Simulation summary

We ran SevenNet-0 (machine-learned potential) on the copper zinc cadmium oxide CuZn2CdO4 (#6) and found that its cell volume per atom is 13.3 Å3/atom.